Simulation summary

SrPtS$_{3}$ (space group Pnma, no. 62) / r²SCAN / mean Bader effective charge Q$_{B}$ of Sr 1.53 e / mean Bader effective charge Q$_{B}$ of Pt 0.52 e / mean Bader effective charge Q$_{B}$ of S -0.69 e
MnAl5 (space group Pmma) / r²SCAN / mean Bader effective charge Q$_{B}$ of Mn -1.65 e / mean Bader effective charge Q$_{B}$ of Al 0.33 e
RhPdB (space group C2/m, no. 12) / r²SCAN / mean Bader effective charge Q$_{B}$ of Rh -0.08 e / mean Bader effective charge Q$_{B}$ of Pd -0.16 e / mean Bader effective charge Q$_{B}$ of B 0.23 e
Ba2Sc2O5 (space group C2/c) / r²SCAN / mean Bader effective charge Q$_{B}$ of Ba 1.55 e / mean Bader effective charge Q$_{B}$ of Sc 1.97 e / mean Bader effective charge Q$_{B}$ of O -1.41 e